Computed values

Q: What does PBEsol on r2SCAN+rVV10 geometries give for a (111) superlattice of perovskite SrTiO3 and BaZrO3 (2 and 2 cation planes in turn, stress-free, space group P1, pseudocubic axes a ≤ b ≤ c) (remark: not checked against measurements)?
A: The average BEC of Ti along a is 6.79 e, the mean Born effective charge Z*_bb of Ti is 6.79 e, the mean Born effective charge Z*_cc of Ti is 6.79 e, the average BEC of Zr along a is 6.50 e, the mean Born effective charge Z*_bb of Zr is 6.50 e and the mean Born effective charge Z*_cc of Zr is 6.50 e.

Task: estimate the harmonic transition-state theory on optB88-vdW//rev-vdW-DF2 result for (CH3)2NNH2* decomposition to CH3N(CH2)NH2* + H* over Mo(110) in the presence of coadsorbed ethylcyclopentadienyl (EtCp) at 2.3 nm⁻² (cell cross-section 1.75 nm^2) (remark: the same calculation in rev-vdW-DF2 missed its lab check on clean surfaces' barriers; any barrier to entering the layer is left out; may be too fast, as any rise to the separated fragments isn't counted).
Answer: log₁₀ of the reaction probability per gas-surface collision at 300 °C, without blocking by the layer -4.6

Task: estimate the DFT-r2SCAN result for P on N's site next to interstitial N in wurtzite GaN (P63mc) (charge +1, C1 symmetry, local vibrational mode: the highest of 6 found about its light atoms).
Answer: isotopic shift in harmonic frequency on replacing ¹⁴N with ¹⁵N at a site 1.74 Å from the defect's P -9.0 cm-1

Q: What does ωB97X-D3(BJ) give for the protonolysis channel of the gas-phase InF3 + HN(CH3)2 reaction leading to In(N(CH3)2)F2 + HF?
A: The d(In-F) for the reacting bond of reactant 1 is 1.92 Å, the Mayer bond order of the reacting In-F bond in the first reactant is 0.91, the Hirshfeld partial charge on the In atom of the first reactant is 0.99 e, the length of the reacting H–N bond in the second reactant is 1.01 Å and the H-N Mayer BO (reacting bond, reactant 2) is 0.98.

Q: What does HSE06-D3(BJ)//r2SCAN+rVV10 give for the reaction O-H* + (O)2Ta(NMe2)3* → (O)3Ta(NMe2)2* + HNMe2 (later ligand exchange; following O-H* + Ta(NMe2)5 → O-Ta(NMe2)4* + HNMe2 and then O-H* + O-Ta(NMe2)4* → (O)2Ta(NMe2)3* + HNMe2; the grafted Ta is bonded to two O and one OH of the surface) on hydroxylated α-Al2O3(0001) slab carrying 15.3 bridging OH groups per square nanometre (slab area 1.37 nm² per cell) (remark: r2SCAN+rVV10 missed its lab check on barriers)?
A: The E_a is 0.43 eV and the reverse barrier from the adsorbed products is 0.01 eV.

Q: What does HISS give for an O vacancy near the interface of Al2O3 on As-terminated GaAs(001) (2.5 Å into the amorphous Al2O3 from interface 1, the upper As-terminated (001) face of GaAs against Al2O3, at a site bonded to 3 Al, Fermi level at the VBM of GaAs, against O2 molecules) (remark: one site in one model; a lower structure may be missing; not checked against measurements)?
A: The ΔH_f (q = +2) is 7.67 eV.

Q: What does DFT-PBEsol give for Ni_1 on Ru(10-10) (remark: the same calculation in r2SCAN+rVV10 missed its lab check on metal adatoms)?
A: The E_ads (vs. isolated atom, negative = bound) is -5.214 eV.

Q: What does HSE06 on r2SCAN geometries give for a Zn atom (bonded to 4 O at 1.87 to 2.45 Å) in a-GaZnO (Ga:Zn = 1:2) (undefected host, quenched structure no. 5) (remark: such values missed their lab check; a learned potential made the glass)?
A: The zinc-67 quadrupolar coupling C_Q is 49.3 MHz.

Task: estimate the DFT-HSE06 result for Al on Zr's site next to interstitial H in HfZrO4 (Pc) (polar orthorhombic phase, Hf and Zr in alternate (001) planes, charge -1, spin 1/2, about C1 symmetry, nucleus: Hf with 7 O at 2.05 to 2.27 Å, 3.28 Å from the atom with the most spin) (remark: this charge is never the stable one).
Answer: spin-up minus spin-down electron count in the atom's Voronoi cell 0.102 electrons, local p-channel spin population (PAW-sphere projection) 0.002 electrons and N_d↑ − N_d↓ in the atom's PAW sphere 0.080 electrons

Task: estimate the rev-vdW-DF2 result for the band of the symmetric N-C stretch of CH3 bonded to N (3 modes per cell) at the reacting site after the step Si-H* + Hf(NMe2)4 → Si-Hf(NMe2)3* + HNMe2 on hydrogen-covered (100) face of Si0.5Ge0.5 (2×1 phase, one H bound to each dimer atom) (supercell cross-section 1.2 nm²) (remark: not checked against measurements; one random arrangement of the alloy; the product may have lower forms).
Answer: IR band intensity per simulation cell (electric field along the surface normal) 13 km/mol

Task: estimate the DFT-r2SCAN result for an O atom (bonded to 2 In and 1 Zn; 3.05 Å from the defect) at interstitial H (charge -1; as a hydroxyl; nearest metals Zn at 2.4 Å, In at 2.5 Å, Zn at 2.8 Å, Zn at 2.8 Å and Zn at 2.9 Å) in a-InZnO (In:Zn = 2:1) (remark: such values missed their lab check; a learned potential made the glass; it may ionize in a larger cell; metals trap two of the electrons, and in HSE06 such forms are almost never as stable as charge +1; includes a lasting rearrangement of the glass).
Answer: electric quadrupole coupling constant C_Q of the O-17 nucleus 4.16 MHz and EFG tensor asymmetry 0.08

Task: estimate the result of a mean-field microkinetic model on rev-vdW-DF2 (worse than guessing on published processes) for thermal ALD of Ir on Ir(211) from Ir(MeCp)(chd), then O3 (doses: 10 Pa for 2 s then 100 Pa for 10 s, with 5 s purges, chd: 1,3-cyclohexadiene) (remark: this model missed its lab check; every site acts as a step edge in the model; the precursor already loosens a ligand as it lands; the model has no sink for the precursor's carbon, so any that stays limits growth; crowding rests on a rough rule; saturation is unsure, as dense layers rebuild the surface; no growth of Ir, with solid C favoured; that may be false, as this functional puts deposition too far uphill; a gap in growth may be false, as a full layer can jam in the model).
Answer: net Ir loading per cycle at T = 300 °C -0.023 atoms/nm²

Q: What does harmonic transition-state theory on r2SCAN+rVV10//rev-vdW-DF2 give for the reaction Si2H6* → 2 SiH3* on Rh(211) precovered with 5.6 Cl per nm² (1.07 nm² cell) (remark: the same calculation in rev-vdW-DF2 missed its lab check on clean surfaces' barriers; an adsorbed state may be short-lived; only a state on top of the layer, and a chemisorbed one may have been missed; it may split as it lands; the path may rise further; only an estimate, as no saddle converged; the slab's lower magnetic state isn't used)?
A: The log10 k_f(200 °C) in s⁻¹ is 12.7, the log10 k_f(300 °C) in s⁻¹ is 12.4 and the log10 k_f(400 °C) in s⁻¹ is 12.1.

Q: What does harmonic transition-state theory on r2SCAN+rVV10//rev-vdW-DF2 give for SiHCl3* dissociation into SiCl3* and H* on Si-terminated Mo3Si(110) with 11.8 preadsorbed N atoms per nm² (cell cross-section 1.35 nm^2) (remark: the same calculation in rev-vdW-DF2 missed its lab check on clean surfaces' barriers; the surface itself rearranges; the layer rearranges into a lower form than its reference; the layer rearranges into a higher form than its reference, and a lower one may exist; the layer has a lower arrangement that the search missed; counts from the reactant's rearranged layer; may include a further rebuilding of the surface)?
A: The log10 of the site-normalized backward rate constant in s⁻¹ at unit coverages, 300 °C is -4.7.

Task: estimate the DFT-HSE06 result for the point defect Ni_Zr in monoclinic O2Zr (overall spin moment 2 μB when the defect charge is +2, 1 μB when it is +1, metastable arrangement when it is +1) (remark: the same atoms are lower as another defect; the host also self-traps holes; such energies were too low in their lab check).
Answer: vertical photoionization energy for hole emission from charge state +2 1.45 eV

Q: What does r2SCAN+rVV10 give for a shorted FeCAP made of (001)-oriented Pca21 ZrO2 and Mo(110) electrodes (8 cation planes thick, bcc Mo strained to fit the film, abrupt single-domain model, polarization counted from cubic fluorite, polarized from bottom to top, with one O moved from the film's outermost layer into the electrode at the bottom interface, one per 80 Å², neutral cell) (remark: not checked against measurements)?
A: The relaxed vacancy–Zr nearest-neighbor distance is 2.26 Å, the relaxed vacancy–O nearest-neighbor distance is 2.77 Å, the relaxed vacancy–Mo nearest-neighbor distance is 1.92 Å, the distance from the moved O to the nearest O (after relaxation) is 2.54 Å and the optimised nearest-neighbour separation of the displaced oxygen from molybdenum is 2.02 Å.

Q: What does HSEsol give for the point defect Vac_Zn in ZnTe (zinc telluride) (F-43m) (most stable geometry for each charge state) (remark: the spin is unsure; not checked against measurements)?
A: The lowest eigenvalue of the elastic dipole tensor in charge state 0 (positive for lattice expansion) is -5.2 eV, the intermediate eigenvalue of the elastic dipole tensor in charge state 0 (positive for lattice expansion) is 0.6 eV and the highest principal component of the elastic dipole tensor, P_max (charge state 0, positive for expansion of the host) is 2.1 eV.

Q: What does DD-r2SCAN + one-dimensional multiphonon theory with HSE06 coupling give for the N_O–Vac_Zn center in InGaZnO4 (indium gallium zinc oxide) (P2/m) (ordered cations, at the O site with nearest neighbours 2 Ga + 2 Zn (d_avg = 1.99 Å), spin moment 2 μB in the +1 charge state and 1 μB in the 0 charge state) (remark: one charge is never the lowest (negative U); other routes probably dominate; such values missed their lab check badly, and real capture can be far faster)?
A: The electron capture cross-section σ_n at 300 K via direct multiphonon emission, defect charge q = +1 before capture is 2e-16 cm².

Q: What does LDA on r2SCAN+rVV10 geometries give for a shorted capacitor of polar (Pca21) HfO2 (001) between W(110) electrodes (8 cation planes thick, bcc W strained to fit the film, abrupt single-domain model, polarization counted from cubic fluorite, with 1/2 H added for each outermost cation at its top interface, polarized toward the top interface) (remark: the same calculation in HSE06 missed its lab check)?
A: The electron barrier height for polarization directed away from the interface is 1.51 eV, the E_C − E_F at the interface that the polarisation points towards is 1.82 eV, the hole SBH at the interface on the tail side of the polarization vector is 2.80 eV and the depth of the valence-band maximum below the electrode Fermi level (P toward the interface) is 2.49 eV.

Q: What does PBEsol ΔSCF on r2SCAN geometries give for the In_Ga–Li_i center in β-Ga2O3 (charge +1, on the Ga site with 6 O at 1.94 to 2.07 Å, atom: O with 1 Li at 1.81 Å, 2 Ga at 1.86 to 2.02 Å and 1 In at 2.12 Å, 1.8 Å from the defect) (remark: such values missed their lab check)?
A: The O 1s BE shift referenced to the same crystallographic site in the pristine host is 0.47 eV and the O 1s XPS chemical shift vs. the mean of all oxygen sites in the defect-free crystal is 0.25 eV.

Q: What does LC-ωPBE-D3(BJ)/SMD//B3LYP-D4 give for H3O⁺-promoted hydrolysis in water of the Al-O bond in Al(OH)2(H2O)-OSi(OH)3, a cluster model of aluminum silicate (hydrolysis in 1 M etchant with 3 extra explicit solvent waters) (remark: this method missed its lab check; the change with temperature is unreliable; the metal has fewer neighbors than in many solids, so may react far more easily than its film; the metal may hold too few waters; ωB97M-V's barriers on metals are below measured ones; forms with a further bridge, which can be much lower, were left out)?
A: The log10(k_Eyring/s⁻¹) per bond at 80 °C with 1 mol/L etchant is 6.4.

Q: What does harmonic transition-state theory on RPBE//rev-vdW-DF2 give for the bond-breaking step that turns adsorbed CH2CHCCH into adsorbed CH2CHCC plus hydrogen adatom on Si/Ti-terminated Ti5Si3(0001) (remark: the program warned about an electronic state)?
A: The log10 k_f(200 °C) in s⁻¹ is -1.5, the log10 k_f(300 °C) in s⁻¹ is 1.1, the log10 k_f(400 °C) in s⁻¹ is 2.9, the log10 of the site-normalized backward rate constant in s⁻¹ at unit coverages, 300 °C is -2.3 and the log10 γ at 300 °C, γ = reaction probability per gas-surface collision is 0.0.

Q: What does ωB97M-V/SMD//B3LYP-D4 with no outer waters give for the aqueous conversion of [Ce(HPO4)(H2PO4)(H2O)4] (distorted pentagonal bipyramidal, doublet, ligand bound by 3 phosphoryl O, protonated at phosphoryl O ×3) to [Ce(HPO4)(H2PO4)(H2O)7] (tricapped trigonal prismatic, doublet, ligand bound by 2 phosphoryl O, protonated at phosphoryl O ×3) (balanced by liquid water; ligand, in any protonation state: phosphate) (remark: not checked against measurements)?
A: The standard free energy change ΔG° at 25 °C is 16.6 kJ mol⁻¹.

Q: What does PBEsol ΔSCF on HSE06 geometries give for an In atom (bonded to 5 O at 2.07 to 2.26 Å and 1 Cl at 2.61 Å; bonded to the added Cl; 1.8 Å into the amorphous InGaZnO4 from the interface) at an O vacancy with added 2 Cl (charge 0; 1.9 Å into the amorphous InGaZnO4 from the interface) in a stack of a-SiO2/a-InGaZnO4 stack (model 2) (remark: atoms' shifts narrowly missed their lab check; one small model of the interface; includes a wider rearrangement of the stack)?
A: The In 3d core-level shift (CLS) referenced to the same atom in the defect-free cell is 0.57 eV, the initial-state term of ΔE_B(In 3d) relative to the same atom in the defect-free model is 0.64 eV and the In 3d ΔBE, final-state part (with defect minus without, same atom) is -0.07 eV.

Q: What does PBEsol on r2SCAN geometries give for Nb on W's site in amorphous Ni55W45 (mean over sites) (remark: the same calculation in r2SCAN missed its lab check; a learned potential made the glass; only 1 site gave a value; sites were chosen for an easy hop of the host's atom)?
A: The E_a(vacancy hop) − E_a(W self-hop), from barrier difference minus vacancy binding is -0.37 eV.

Q: What does r2SCAN+rVV10 give for the removal of one surface atom as GeBr4(g) on Ge(100)-(2×1) passivated with one H per dimer atom, in which 4.7 H/nm² have been swapped for Br (1.28 nm^2 surface supercell) (remark: not checked against measurements; an upper bound)?
A: The ΔE_removal at the most favorable site found, with any ligands drawn from the surface is 5.11 eV.

Q: What does G0W0@ωB97X-D3(BJ)//ωB97X-D3(BJ) give for gaseous Ru(allyl)Cl(CO)3 (name: (allyl)tricarbonylchlororuthenium) (remark: not checked against measurements)?
A: The binding energy of occupied level 13 counted down from the HOMO, degenerate levels counted once is 17.1 eV, the binding energy of occupied level 14 counted down from the HOMO, degenerate levels counted once is 19.1 eV, the binding energy of occupied level 15 counted down from the HOMO, degenerate levels counted once is 19.5 eV, the binding energy of occupied level 16 counted down from the HOMO, degenerate levels counted once is 19.5 eV, the binding energy of occupied level 17 counted down from the HOMO, degenerate levels counted once is 22.4 eV and the binding energy of occupied level 18 counted down from the HOMO, degenerate levels counted once is 22.9 eV.

Q: What does PBE0-D3(BJ)/SMD//B3LYP-D4 give for Hf–N bond cleavage in HfF3-NHHf(OH)3 (a cluster model of an oxidized hafnium nitride surface) by HF2⁻ in aqueous solution (3 additional explicit waters, etchant concentration 1 mol/L, via initial coordination of the entering group to the metal) (remark: this method missed its lab check; the change with temperature is unreliable; the metal has fewer neighbors than in many solids, so may react far more easily than its film; the metal may hold too few waters; ωB97M-V's barriers on metals are below measured ones; forms with a further bridge, which can be much lower, were left out)?
A: The log10(k_Eyring/s⁻¹) per bond at 80 °C with 1 mol/L etchant is 2.4.

Task: estimate the LAK on r2SCAN geometries result for a Ga atom (bonded to 4 O; 2.67 Å from the defect) at interstitial H (charge +1; as a hydroxyl; nearest metals Zn at 2.4 Å, Zn at 2.4 Å, In at 2.6 Å, Ga at 2.7 Å and In at 2.9 Å) in amorphous multicomponent oxide with In, Ga and Zn cations in a mole ratio of 5:1:6 (remark: such values missed their lab check; a learned potential made the glass).
Answer: C_Q (e²qQ/h) of ⁷¹Ga 7.7 MHz

Task: estimate the r2SCAN ΔSCF on r2SCAN+rVV10 geometries result for a surface O atom (bonded to 2 H and Zn; donating 2 H bonds to O; 0.5 Å above the adsorbate-free surface's top heavy atom) beside reacted SiHMe3 (split into C3H9Si (on O) and H (on Zn)) on hydroxylated (0001) slab of wurtzite ZnO (bridging OH: 5.6 nm⁻²) (adsorbate coverage of 0.92 per nm²) (remark: its lab check passed, but had no case like this; the slab has an unscreened polarization field; other products may be lower).
Answer: final-state component of the O 1s CLS (referenced to the substrate line) 1.76 eV

Task: estimate the harmonic transition-state theory on optB88-vdW//rev-vdW-DF2 result for the reaction TaH(NH2)Cp2* → TaHCp2(NH)* + H* on N-terminated ε-TaN(10-11) (remark: the same calculation in rev-vdW-DF2 missed its lab check on barriers).
Answer: log10 of the site-normalized backward rate constant in s⁻¹ at unit coverages, 300 °C -3.3

Task: estimate the DFT-HSE06 result for interstitial H (charge 0; as H on metal; nearest metals Zn at 1.7 Å, In at 2.7 Å, In at 2.9 Å, Zn at 2.9 Å and In at 3.5 Å) in amorphous multicomponent oxide with In, Ga and Zn cations in a mole ratio of 5:1:3 (remark: not checked against measurements; a learned potential made the glass; the structure isn't a minimum in HSE06).
Answer: energy of this form relative to the mean of the charge states either side, positive when it is never stable, counting only the hydride at -1 1.92 eV